{"compound": "In3P2As", "space_group": "Imm2", "method": "PBE+D3", "remark": "doubtful: it includes the strain energy of another functional's geometry", "heat of formation [eV atom⁻¹]": -0.26}